Computed values

Compound & Space group & Functional & Remark & Largest atomic magnetic moment [μ_B] & Magnetization [T] & Absolute DOS spin polarization at EF [%] & Magnetic energy difference ΔE = E_other − EFM (lowest-energy other order) [meV per magnetic atom] \\
\hline
intermetallic NbFe2 & P6222 & r2SCAN+rVV10 & - & 2.59 & 1.19 & 18 & 69 \\
lanthanum iron silicide (La3Fe2Si4) & Amm2 & r2SCAN meta-GGA & the magnetic order is undecided & 2.39 & 0.00 & 0.00 & -58.8 \\